Cd3Zn3STe5 (space group Cm)
functional: LDA
E_form: -0.3 eV per atom

HfTiSi4 (space group Amm2)
functional: r2SCAN
remark: doubtful: it includes the strain energy of another functional's geometry
E_form: -0.5 eV per atom

CrTaS4 (space group P-6m2)
functional: rev-vdW-DF2
E_form: -1.0 eV per atom

NiAl5 (space group Amm2)
functional: MACE-MPA-0 (machine-learned potential)
E_form: -0.1 eV per atom